DFT results

Q: What does r²SCAN give for interstitial Au in a-SiCN:H with 39 at.% H (charge -1, mean over cells' lowest sites) (remark: this method missed its lab check; the glass is a bond-switching model)?
A: The minimum interatomic distance to Au is 1.79 Å.